Simulation summary

Within r2SCAN meta-GGA, the intrinsic stacking fault on the (111) plane of an fcc Al₀.₉₁₇Cu₀.₀₈₃ random solid solution (no segregation) (remark: this method missed its lab check) is found to have a fault energy per unit area of 194 mJ/m².

Within DFT (PBEsol), a (001)-stacked superlattice of perovskite-structured SrTiO₃ and BaTiO₃ (3 and 1 cation planes in turn, stress-free, space group Pc, pseudocubic axes a ≤ b, single domain at 0 K and fixed strain) (remark: the same calculation in r2SCAN+rVV10 missed its lab check; a very soft mode makes the permittivity uncertain normal to the layers; functionals disagree over twofold along one direction; the cell is polar, so this may be a frozen ferroelectric's response; omits the quantum motion that keeps real SrTiO3 non-polar) is found to have a lowest principal static dielectric constant of 97.8, an intermediate principal static dielectric constant of 201 and a largest principal static dielectric constant of 221.

Within HSE06 hybrid DFT, a substitutional nitrogen impurity (N_O) in low-density (5.53 g cm⁻³) amorphous InGaZnO₄ (average over sites) (remark: a learned potential made the glass; not checked against measurements, and a related check on crystals missed; the RPA puts such levels lower in energy) is found to have an E_CBM - E(+/-) of 0.87 eV.

Within r2SCAN+rVV10, a rearranged form of amorphous SiO2 with OH, after adsorbing 2.8 HF per nm² (1.45 nm² cell) (remark: a rebuilt layer, which a real surface needn't reach; one patch of a glass that a learned potential made) is found to have a mean Bader charge of added H bonded to 1 O of 0.65 e and a mean bonded H-O interatomic distance, added H attached to 1 O of 0.976 Å.

Within PBEsol ΔSCF on r2SCAN+rVV10 geometries, an N atom (in C2H6N; bonded to 2 C, and to 2 Pt of the surface) of the adsorbed product of the step SiMe3(NMe2) → SiMe3* + NMe2* on bare Pt(111) (coverage 0.94 per nm²) (remark: not checked against measurements; the program warned about the relaxation's electronic state; the product may have lower forms) is found to have a N 1s core-level shift vs. N bound to 2 C and Si in gas-phase DMATMS after adding the work function of the adsorbate-free surface of 0.70 eV.

the loss of one H atom from adsorbed CH₃CHCH₂ to the Rh(111) surface, leaving CH₂CHCH₂* and H*, at a CO precoverage of 9.9 per nm² (A = 1.01 nm²) was studied in r2SCAN+rVV10//rev-vdW-DF2 (remark: the same calculation in rev-vdW-DF2 missed its lab check on clean surfaces' barriers; any barrier to entering the layer is left out; the slab's lower magnetic state isn't used), where its apparent activation barrier, referenced to the gas-phase reactant equals -0.49 eV.

Within harmonic transition-state theory on optB88-vdW//rev-vdW-DF2, the reaction Ru(dmpd)* → Ru* + dmpd* on Ru(10-11) (dmpd: 2,4-dimethylpentadienyl) (remark: the same calculation in rev-vdW-DF2 missed its lab check on barriers; no saddle, as the path falls straight to the products) is found to have a log10(kf/s⁻¹) at 200 °C of 8.7, a log10(kf/s⁻¹) at 300 °C of 9.4, a log10(kf/s⁻¹) at 400 °C of 10.0 and a log10 of the site-normalized backward rate constant in s⁻¹ at unit coverages, 300 °C of 8.9.

Within r2SCAN+rVV10//rev-vdW-DF2, Mo(111) with adsorbed CH₂C (remark: the same calculation in rev-vdW-DF2 missed its lab check) is found to have an energy of formation from CH₄(g) and H₂(g) of 1.56 eV.

Within PBE0-D3(BJ)//ωB97X-D3(BJ), the gas-phase ion-pair formation e⁻ + (SiMeCl2)2 → SiMeCl2⁺ + SiMeCl2⁻ + e⁻ (parent molecule: 1,1,2,2-tetrachloro-1,2-dimethyldisilane) (remark: not checked against measurements) is found to have a reaction threshold energy from thermochemistry at 0 K of 8.54 eV.

Within HSE06 ΔSCF on r2SCAN+rVV10 geometries, a surface Y atom (bonded to 5 O, and to O of the adsorbate; 1.0 Å below the adsorbate-free surface's top heavy atom) beside reacted MoO2Cl2 (split into ClMoO2 (on O and Y) and Cl (on Y)) on clean Y₂O₃(111) (bixbyite, space group Ia-3) (surface coverage 0.52 nm⁻²) (remark: its lab check passed, but had no case like this; its calibration, in a metal, may not carry over; other products may be lower; less sure for a transition metal in a compound) is found to have an Y 3d5/2 core ionization energy (relative to the vacuum level of the surface with no adsorbate, calibrated using one experimental peak) of 161.35 eV.

Within r2SCAN meta-GGA, polar orthorhombic (Pca21) ZrO2 with Y on 9.38% of the cation sites and V on 9.38% of the cation sites (stress-free, one quasi-random Zr26Y3V3O64 cell) (remark: not checked against measurements; the polar phase is strongly distorted) is found to have a cell length a of 5.356 Å, a lattice constant b of 5.071 Å and a lattice parameter c of 5.115 Å.

scandium-doped wurtzite GaN (25% of cation sites) ((0001)-oriented film at +3% biaxial strain, single Ga₃₆Sc₁₂N₄₈ special quasirandom structure, monodomain) was studied in DFT-LDA (remark: not checked against measurements), where its piezoelectric stress constant e33 equals 2.51 C m⁻², its piezoelectric stress constant e31 equals -0.38 C m⁻², its piezoelectric stress constant e15 equals -0.14 C m⁻² and its effective piezoelectric stress coefficient e31,f of a clamped film equals -1.73 C m⁻².

P42/nmc HfO₂ containing 1.56% uncompensated V_O per O site (fully relaxed Hf₃₂O₆₃ supercell) was studied in r2SCAN meta-GGA (remark: the same calculation in r2SCAN+rVV10 missed its lab check; functionals disagree widely), where its mean static dielectric constant at fixed strain equals 111.0, its minimum principal static dielectric constant (clamped, constant strain) equals 16.9, its intermediate principal clamped static permittivity ε^S equals 153.8 and its largest eigenvalue of the static dielectric tensor at fixed strain equals 162.2.

the oxidative attack of aqueous HO₂⁻ on the Ge–Si bond of the Ge(SiH₃)₂F–SiH₃ cluster model of SiGe (1 M etchant, +3 explicit H2O, multi-step oxidation) was studied in PBE0-D3(BJ)/SMD//B3LYP-D4 (remark: this method missed its lab check), where its Gibbs free energy of the reactant complex relative to the separated reactants at 25 °C equals 13.0 kJ/mol, its free energy of INT1 (bond still intact) relative to isolated reactants at 25 °C equals -8.4 kJ/mol, its G_rel(TS2) at 25 °C (Ge–Si bond rupture, isolated reactants = 0) equals 13.0 kJ/mol, its ΔG(separated reactants → intermediate 2) at 25 °C (bond cleavage with no replacement) equals -6.7 kJ/mol, its Gibbs energy of the third transition state relative to the separated reactants (Ge-O forms and O-O breaks, 25 °C) equals 21.6 kJ/mol and its Gibbs free energy of the product complex relative to the separated reactants at 25 °C equals -431.5 kJ/mol.

Within HSE06-D3(BJ)//r2SCAN+rVV10, the reaction SiH2Cl2(g) → SiH2Cl* + Cl* (dissociative adsorption) at the two atoms of one dimer (bare Si and bare Si) on otherwise H-covered Si(001)-2×1, with one Ga atom in the nearest like top site that isn't bonded to the site (no H on Ga, 2.36 nm² cell) (remark: not checked against measurements) is found to have an adsorption energy prior to reaction, negative for binding of -0.66 eV and a product energy referenced to the separated reactants of -2.61 eV.

An inhibitor layer of butylphosphonic acid (bound by BuPO3H2 → PC4H10O3* + H*) on (0001) surface of wurtzite CoO bearing 5.7 bridging OH groups per square nanometre, representing cobalt native oxide (grafting density 0.7 molecules/nm², 1.40 nm² simulation cell) was studied in r2SCAN+rVV10 (remark: some protons have moved), where its fractional coverage based on van der Waals radii equals 0.28, its widest opening diameter equals 7.6 Å and its average elevation of the molecules' outermost atoms above the surface equals 5.0 Å.

Within HSE06 hybrid DFT, zinc interstitial migration in wurtzite AlN [P6₃mc] (path: the lowest for long-range travel within one plane, charge +2) (remark: a rival form or path lies close; not checked against measurements) is found to have a migration volume ΔVm = ∂Em/∂P of 3.0 Å^3, a strain derivative of the migration barrier for biaxial strain in the (001) plane (tensile positive) of 59 meV/%, a lowest (signed) strain coefficient of the migration energy among orientations, under uniaxial tension along [100] of 19 meV/% and a max. dE_m/dε over orientations (uniaxial stress ∥ [100], tensile ε > 0) of 24 meV/%.

An O atom (bonded to 3 In; 2.63 Å from the defect) at an O vacancy (charge +2; the missing O was bonded to 4 In; nearest metals In at 2.2 Å, In at 2.3 Å, In at 2.3 Å, In at 2.7 Å and In at 3.6 Å) in amorphous In2O3 was studied in r2SCAN meta-GGA (remark: such values missed their lab check; a learned potential made the glass; includes a lasting rearrangement of the glass), where its ¹⁷O quadrupolar coupling constant C_Q equals 5.14 MHz and its asymmetry parameter of the nuclear quadrupole interaction equals 0.19.

the reaction PtF6* + Si* → PtF5* + SiF* on Si-terminated PtSi(011) (axes b < a < c) was studied in harmonic transition-state theory on optB88-vdW//rev-vdW-DF2 (remark: the same calculation in rev-vdW-DF2 missed its lab check on barriers; the surface itself rearranges; DFT didn't follow the whole path), where its 200 °C forward rate constant per site at unit coverages, log10(k/s⁻¹) equals 5.0, its 300 °C forward rate constant per site at unit coverages, log10(k/s⁻¹) equals 6.3, its 400 °C forward rate constant per site at unit coverages, log10(k/s⁻¹) equals 7.2 and its log10 of the site-normalized backward rate constant in s⁻¹ at unit coverages, 300 °C equals -13.8.

H2 adsorbed on amorphous Al2O3 with 7.2 OH per nm², carrying the product of MoCl5 → MoCl4* + Cl* (with one of the surface's O pulled off it and onto the Mo in the product's settled form, so that the unit has no bond to the surface) (supercell area of 1.11 nm²) was studied in HSE06-D3(BJ)//r2SCAN+rVV10 (remark: not checked against measurements; one patch of a glass that a learned potential made; the precursor's own reaction is doubtful; the slab has a lower form), where its adsorption energy for molecular (undissociated) adsorption, negative if favourable equals -0.08 eV.

Within PBE0-D4//rev-vdW-DF2, solid Ti(C12H24N3)2Cl2 (C12H24N3 has SMILES CC(C)N=C([N-]C(C)C)N1CCCCC1) (molecular crystal, space group P1̄, Z = 2 in the primitive cell) (remark: the same calculation in rev-vdW-DF2 missed its lab check on differences between like compounds) is found to have a magnitude of the static lattice energy (vibrations neglected) of 144.6 kJ/mol, an estimated sublimation enthalpy ΔH_sub at 298 K (static ΔE_sub − 2RT) of 139.6 kJ/mol and a D4 dispersion contribution to the static sublimation energy of 156.8 kJ/mol.

The nearest metal to an H on metal at an O vacancy holding one H (charge -1; with two electrons trapped on metals) in amorphous InGaZnO_x (In/Ga/Zn molar ratio 1/3/6) was studied in LAK on r2SCAN geometries (remark: such values missed their lab check; a learned potential made the glass; some sites may ionize in a larger cell; most sites are probably less stable than at charge +1), where its mean absolute ⁷¹Ga quadrupolar coupling constant C_Q over 6 sites where that atom is Ga equals 23.4 MHz, its lower end of the range of unsigned ⁷¹Ga quadrupole couplings C_Q at 6 such gallium sites equals 18.0 MHz, its magnitude of the strongest ⁷¹Ga NMR quadrupolar coupling C_Q among 6 such Ga sites equals 27.8 MHz and its standard deviation (1σ) of the magnitude of the ⁷¹Ga quadrupolar coupling constant C_Q over 6 sites where that atom is Ga equals 4.0 MHz.

Ti substituting for Si at the coincidence interface of Si-terminated CoSi2(111) with β-Si3N4(0001) (one solute atom per 0.49 nm², matched at 4:1 surface cells, rotated by 0°, Si3N4 strained by -1.2% and -1.2%) was studied in r2SCAN meta-GGA (remark: not checked against measurements; an idealized interface, with no sites tried inside the Si3N4), where its E_seg at the most stable segregation site, relative to a substitutional site in bulk CoSi₂ (negative if bound) equals -0.33 eV.

Boron on the arsenic site in ZB GaAs (charge -2, atom: Ga with 1 B at 2.08 Å and 3 As at 2.53 Å, 2.1 Å from the defect) was studied in r2SCAN meta-GGA, where its net Bader charge on Ga in the ground state equals 0.60 e and its change in Ga Bader charge relative to the perfect crystal equals -0.07 e.